Simulation summary

| formula | symmetry | system | theory | remark | result | experiment |
|---|---|---|---|---|---|---|
| BiSbSe2Te | C2/m | sheet, 2 layers | PBE+D3(BJ) | - | harmonic average of the effective mass of holes over crystal directions 0.318 m_e | - |
| fcc tin | - | neutral H(i) center, 27-atom cell | r2SCAN | - | density of states N(E) averaged over approximately EF ± 0.4 eV 0.493 states/eV per atom | - |
| rock salt cesium chloride | Fm-3m, No. 225 | (001) surface plane, 3.5 Å film | WC | - | computed E_gap 4.75 eV | bulk CsCl (Pm-3m): band gap = 8.3 eV |
| Co3Ru | P6_3/mmc, No. 194 | (0001) surface plane, 6.0 Å film | SevenNet-0 (machine-learned potential) | - | E_surf 1.99 J m⁻² | - |
| hafnium phosphide | Fm-3m, No. 225 | - | LDA | doubtful: it includes the strain energy of another functional's geometry | heat of formation -1.33 eV per atom | - |
| high-temperature clinoenstatite (MgSiO3) | C2/c | (001) surface, 4.9 Å film | PBEsol | - | electron affinity χ 2.42 eV | - |
| GaAl2 | I4/mmm, No. 139 | (001) surface plane, 5.9 Å film | PBE+D2 | doubtful | density of states N(E) averaged over approximately EF ± 0.2 eV 0.498 states/eV per atom | - |
| ZrPtSi2 | Pmma, No. 51 | neutral v(Zr) center, 32-atom cell | PBE | - | density of states N(E) averaged over approximately EF ± 0.4 eV 0.480 states/eV per atom | - |
| Co5Pd | Cm, No. 8 | neutral Pd(Co) center (site 2 of 5), 36-atom cell, Pd-rich | r2SCAN | doubtful: it includes the strain energy of another functional's geometry | formation energy 0.34 eV | - |
| Cu8O2SeS | F-43m | - | r2SCAN+D4 | doubtful: the cell and its end members may not have kept one structure | energy relative to the composition-weighted average of Cu4OS and Cu4OSe in their P-43m forms 8.511 meV atom⁻¹ | - |
| TiFe2Ni3O8 | C2/m, No. 12 | - | PBEsol | doubtful | mass density 5.780 g cm⁻³; ⟨dNN⟩ 1.908 Å; a-axis length 9.868 Å; lattice parameter b 5.602 Å; c-axis lattice parameter 5.805 Å; interaxial angle β in the conventional cell 123.9 ° | - |
| CoNi2Si6 | I4/mmm, No. 139 | - | r2SCAN | - | density of states N(E) averaged over approximately EF ± 0.2 eV 0.139 states/eV per atom | - |
| GeSiO4 | Pc | neutral Ge-on-Si antisite, 24-atom cell, from the pure elements | MACE-MPA-0+D3(BJ) (machine-learned potential) | - | formation energy 3.49 eV | - |
| In2AlAs2Sb | Imm2, No. 44 | (010) surface plane, 4.3 Å film | LDA | - | IP 4.97 eV | - |
| In2SeS | Cm, No. 8 | - | PET-OMat-S+D3(BJ) (machine-learned potential) | - | heat of formation -0.54 eV per atom | - |
| NiAs-type PtSn | - | (10-10) surface plane, 10.7 Å film | PBEsol | - | density of states N(E) averaged over approximately EF ± 0.2 eV 0.413 states/eV per atom | - |